First-principles data

Si (silicon) was studied in vdW-DF2, where its longitudinal speed of sound equals 8.62 km/s, its transverse speed of sound equals 5.39 km/s and its Debye temperature equals 636 K. In the lab, it shows a longitudinal speed of sound of 8.43 km/s (approximate), a transverse speed of sound of 5.344 km/s (cubic, 0 K) and a Debye temperature of 625 K (diamond, mean value).